Computed values

LiHg₂InTe₄ (space group I4̄, no. 82) / HSE / theoretical least direct gap 1.15 eV
KGaV2O7 (space group P21/c) / r2SCAN+U / theoretical least direct gap 3.06 eV